DFT results

Q: What does LAK give for AlGa2ScO6 [Cm] (+1.5% biaxial strain in the (100) plane, other dimensions held)?
A: The conduction-band effective mass is 0.37 m₀.

Task: estimate the DFT-r2SCAN result for Ti3ZrO8 [P-4m2].
Answer: conduction-band effective mass 0.74 m₀